formula, case, method, remark, result
amorphous In-Ga-Zn oxide (In:Ga:Zn = 2:1:3), "In atom (with a share of the trapped electrons; neighbours O at 2.05, 2.20, 2.39 and 2.41 Å; nearest metal In at 2.88 Å; 1.31 Å from the defect) at an O vacancy (charge 0; the missing O was bonded to 2 In and 2 Zn; nearest metals In at 1.3 Å, Zn at 2.1 Å, In at 2.4 Å, Zn at 3.1 Å and Zn at 3.1 Å)", HSE06 ΔSCF on r2SCAN geometries, not checked against measurements; a learned potential made the glass, core-level In 3d binding-energy shift (relative to its element's mean in the defect-free film) -0.33 eV
"otherwise clean Si0.5Ge0.5(001)(2×1) of an unrelaxed epilayer lattice-locked to silicon, −2.0% biaxial strain", "reaction SnH2* → SnH* + H* (decomposition of an adsorbed fragment; the group's H moves to a surface Ge atom that is bonded to its site) bridging neighbouring atoms of two dimers in one row (Si and Si), A = 2.36 nm² per surface cell", HSE06-D3(BJ)//r2SCAN+rVV10, "not checked against measurements; a state with two lone dangling bonds may have a lower, spin-polarized form; one random arrangement of the alloy", reaction energy -0.08 eV
"HfO2 (polar orthorhombic, Pca2_1) with Sr on 3.12% of cation sites and O-site vacancies of which 1.56% of O sites are compensating and 1.56% uncompensated", "σ = 0, single SQS configuration, Hf31SrO62", DFT (LDA), not checked against measurements, calculated band gap (counting any defect levels) 1.5 eV
free-standing (101)-cut membrane of rutile-structured GeO2 (P42/mnm) comprising 6 cationic layers, "2×1 cell, 3 O replaced by 2 N, done 1 times on each face per 46 Å²", r2SCAN+rVV10, not checked against measurements; the k-mesh can miss a band edge, "electron affinity (from the bulk band edge, mean of both faces) 5.76 eV"